Calculated properties

At the DFT (r2SCAN) level, Ba3Mg4O7 (space group Immm) shows a heat of formation of -2.4 eV/atom. According to TASK, Sc3CuAl3Ge2 (space group P-62m) (remark: doubtful) has a density of electronic states g(E) within roughly 0.2 eV on either side of the Fermi level of 0.444 states/eV per atom. At the DFT (PBEsol) level, Ni2GaSi (space group P63/mmc) shows a volume of 12 Å³/atom. At the DFT (PBEsol) level, L12 TaCo3 (space group Pm-3m) shows a density of electronic states g(E) within roughly 0.2 eV on either side of the Fermi level of 0.956 states/eV per atom and a Fermi-surface average of vF of 2.622 10⁵ m/s. According to hybrid DFT (HSE06), Cd3S2Te (space group I-4m2) has a calculated E_gap of 1.4 eV. At the MACE-MPA-0 (machine-learned potential) level, SrCaSnO4 (space group Pmc21) shows a volume of 14 Å³/atom. According to DFT (PBEsol), Hf3C2N (space group I4/mmm) (remark: doubtful: two programs disagree under PBEsol) has a C11 of 520.5 GPa and a C33 of 569.7 GPa. At the DFT (PBEsol) level, MgCdGe2P3As (space group P1) (+4.5% axial strain in the [010] direction) shows a strain energy per atom of 9.290 meV/atom and an axial stress under uniaxial loading (tensile positive) of 3.047 GPa. According to DFT-LDA, PbSi3C3Sn (space group Pm) (+1% isotropic strain within the (001) plane) has a density of electronic states g(E) within roughly 0.2 eV on either side of the Fermi level of 0.261 states/eV per atom, a strain energy per atom of 1.730 meV/atom and a half-trace of the in-plane stress tensor (compression negative) of 2.043 GPa. At the DFT (PBEsol) level, NaLiRaSnSe4 (space group I-4) shows a conduction-band effective mass of 0.25 m₀. According to DFT (r2SCAN), NaLiO (space group F-43m) has a minimum optical phonon frequency ω_min at the Γ point (imaginary modes negative) of 304.6 cm-1. At the r2SCAN+D3(BJ)-ATM level, K3LaBr6 (space group C2/m) shows a calculated direct gap Eg,dir of 4.495 eV. According to DFT (r2SCAN), fluorite cadmium fluoride has a νH of 0.361, a longitudinal sound velocity vl (polycrystalline) of 5.048 km/s, a polycrystalline transverse sound velocity of 2.357 km/s and a Debye temperature (elastic) of 334.7 K. When CdF2 (Fm-3m) is measured, the Poisson's ratio is 0.36 (fluorite, 295 K, Hill average of single-crystal constants, ultrasonic pulse), the longitudinal speed of sound is 4.829 km/s (fluorite, 295 K, Hill average of single-crystal constants, ultrasonic pulse), the transverse speed of sound is 2.26 km/s (fluorite, 295 K, Hill average of single-crystal constants, ultrasonic pulse) and the Debye temperature is 317 K (CaF2 type, 298 K, diffraction, X-ray Debye-Waller factors). According to PET-OMAD-S (machine-learned potential), HfPdAgCd (space group F-43m) has a Voigt–Reuss–Hill shear modulus of 34.76 GPa, a Young's modulus (Voigt–Reuss–Hill average) of 95.89 GPa, a C11 of 148.8 GPa, a C12 of 124.2 GPa, a C44 of 67.34 GPa and a νH of 0.379. At the hybrid DFT (HSE06) level, Sc2Ge (space group P4/nmm) (keeping the Ti2Ge lattice) shows a calculated E_gap of 0.0 eV. At the MACE-MPA-0 (machine-learned potential) level, TiTaGaC (space group P-3m1) shows a C44 of 118.8 GPa, a νH of 0.241, a longitudinal sound velocity vl (polycrystalline) of 5.834 km/s, a polycrystalline transverse sound velocity of 3.407 km/s and a Debye temperature (elastic) of 465.4 K. According to revTPSS, ZnY2 (space group P4/mmm) has a density of electronic states g(E) within roughly 0.2 eV on either side of the Fermi level of 1.221 states/eV per atom. At the HISS level, MgHgTe2 (space group Pmn21) (on the lattice of MgCdTe2) shows a calculated direct gap Eg,dir of 1.593 eV. At the DFT (PBEsol) level, Sc3InGaN5 (space group R3m) shows a calculated E_gap of 1.1 eV. At the SCAN level, YZnAs (space group P-6m2) shows a density of electronic states g(E) within roughly 0.2 eV on either side of the Fermi level of 0.182 states/eV per atom and a Fermi-surface average of vF of 4.829 10⁵ m/s. According to DFT-LDA, Pb3Sn3SeS5 (space group Cm) (-0.75% isotropic strain within the (100) plane) has a volume of 25 Å³/atom. At the DFT (r2SCAN) level, Mg2Zn2S3Te (space group R3m) (-0.75% isotropic strain within the (0001) plane) shows a minimum optical phonon frequency ω_min at the Γ point (imaginary modes negative) of 33.57 cm-1. At the hybrid DFT (HSE06) level, Pb4SeTe3 (space group Pmmm) shows a calculated E_gap of 0.8 eV. According to DFT (r2SCAN), MgCd3Te4 (space group P3m1) has a lattice parameter along the a axis of 4.620 Å, a lattice constant c of 15.11 Å, a ρ of 5.183 g/cc and a mean distance to the closest neighbouring atom of 2.826 Å. At the DFT-LDA level, Ba2GaSbO6 (space group Fm-3m) shows a conduction-band effective mass of 0.13 m₀. According to DFT-LDA, Pd2SeS3 (space group P-3m1) (remark: doubtful: it includes the strain energy of another functional's geometry) has an enthalpy of mixing ΔH_mix from the P-3m1 end members PdSe2 and PdS2 of -0.821 meV/atom. At the DFT (PBEsol) level, HfTaN2 (space group I41/amd) shows a heat of formation of -1.5 eV/atom. According to PBEsol+U, MgZnSe2 (space group R3m) (-3.6% isotropic strain within the (0001) plane) has a strain energy per atom of 21.29 meV/atom and a half-trace of the in-plane stress tensor (compression negative) of -4.064 GPa. According to HSE12s, ZrNi2P2 (space group I4/mmm) has a volume of 13 Å³/atom. At the r2SCAN0 level, TiSnPtSe6 (space group P312) shows a calculated E_gap of 1.8 eV. At the HISS level, In5P2As3 (space group I-4m2) shows a volume of 27 Å³/atom. According to r2SCAN+rVV10, Ta4CuNi2 (space group Cmmm) has a density of electronic states g(E) within roughly 0.2 eV on either side of the Fermi level of 0.892 states/eV per atom.